| formula | symmetry | theory | ΔH_f [eV atom⁻¹] | lab value |
|---|---|---|---|---|
| tetragonal copper zinc silicon selenide | I-4 | DFT (r2SCAN) | -0.49 | - |
| tetragonal Cs2Cd3As3 | P4/nmm | DFT (r2SCAN) | -0.43 | - |
| hexagonal potassium nitrate | P6_322 | DFT (r2SCAN) | -1.03 | KNO3 (niter, Pnma): formation enthalpy = -117.76 kcal/mol, or -1.0213 eV/atom (298 K) |
| tetragonal LiCoP | P4/nmm | DFT (r2SCAN) | -0.65 | - |
| rhombohedral LCO | R-3m | r2SCAN+U | -1.44 | - |
| hexagonal SrMg2Pt3 | P6/mmm | DFT (PBEsol) | -0.72 | - |
| tetragonal MgPd5As | P4/mmm | DFT (r2SCAN) | -0.53 | - |
| trigonal Sc2AsCl2 | P-3m1 | r2SCAN+rVV10 | -2.07 | - |
| rhombohedral ScRh3Ir2 | R-3m | DFT (r2SCAN) | -0.47 | - |
| trigonal LaTh2Sb3 | P-3m1 | DFT (r2SCAN) | -1.26 | - |
| cubic ScNiOsH6 | F-43m | DFT (r2SCAN) | -0.23 | - |
| Hg3Nb2O2F8 | Cm | r2SCAN+rVV10 | -2.51 | - |